Calculated properties

scheelite-type KTcO$_{4}$, -1.6% biaxial strain in the (001) plane | GGA-PBEsol | lattice constant a 5.564 Å | lattice constant c 12.78 Å | density 3.376 g/cm³ | mean distance to the nearest neighbour 1.891 Å | shortest distance from O to its first shell of neighbours 1.712 Å | longest distance from O to its first shell of neighbours 1.712 Å [expt.: unstrained KTcO4 (scheelite, I41/a): a = 5.63, c = 12.867 Å]
Re2 S4 Se2 V1 (P3m1, #156) | rev-vdW-DF2 | density of states within about 0.2 eV of the Fermi level 0.765 states/eV per atom | spin polarisation near the Fermi level -5.89 % | largest spin moment on one atom 0.769 μB
Ag1 Al3 Co1 Cu1 (I4/mmm, #139) | PET-OMat-S (machine-learned potential) | shear modulus (Hill average) 47.61 GPa | Young's modulus (Hill average) 126.5 GPa | elastic constant C11 217.7 GPa | elastic constant C12 56.44 GPa | elastic constant C13 104.8 GPa | elastic constant C33 143.9 GPa
Fe3Ge (Fm-3m), +2% biaxial strain in the (110) plane | PBEsol+DMFT | largest lasting moment of a d shell in the paramagnet 2.359 μB | largest instantaneous moment of a d shell 2.615 μB